a-In-Zn-O (cation ratio In:Zn = 2:1), Zn atom (bonded to 4 O; 3.72 Å from the defect) at interstitial H (charge -1; as H on metal; nearest metals In at 1.7 Å, Zn at 1.8 Å, In at 2.1 Å, In at 3.3 Å and In at 3.4 Å)
functional: r2SCAN
remark: such values missed their lab check; a learned potential made the glass; usually not the lowest form at this charge
⁶⁷Zn quadrupole coupling C_Q (eQV_zz/h): 41.8 MHz
quadrupolar asymmetry: 0.03